First-principles data

At the DFT-HSE06 level, a Cl_i center in BN (boron nitride) (F-43m) (remark: this charge state isn't settled) shows a Cl–B nearest-neighbour bond length for charge +2 of 1.62 Å.